DFT results

LAU-type SiO2 (393 K, 4 bar) was studied in PBE-D3(BJ), where its E_rel (referenced to the quartz form) equals 11.5 kJ/mol per T.